Simulation summary

Task: estimate the DD-PBE0 on HSE06 geometries result for the point defect Fe_Ga in indium gallium zinc oxide [P2/m] (Ga and Zn ordered in rows, charge +1, spin 2, about Cs symmetry, nucleus: Ga with 5 O at 1.87 to 2.15 Å, 3.32 Å from the atom with the most spin, mean of 2 alike) (remark: the isotropic part lacks core polarization).
Answer: isotropic ⁶⁹Ga hyperfine coupling a 7.64 MHz and axial ⁶⁹Ga hyperfine coupling b (A∥ = a + 2b) 0.89 MHz